Simulation summary

Within G0W0 from r2SCAN, NaAsF6 (space group Fm-3m) is found to have a calculated Eg (G0W0) of 11.68 eV.
Within r²SCAN, the (001) surface of Sc3Te (space group Cmcm) is found to have an E_surf of 1.1 J m-2.